{"formula": "MgF2 (111)", "sg": "Pbcn, orthorhombic", "xc": "DFT (r2SCAN)", "surface energy per unit area [J/m2]": 0.83}
{"formula": "L12 ThRh3 (111)", "xc": "r2SCAN+rVV10", "surface energy per unit area [J/m2]": 2.10}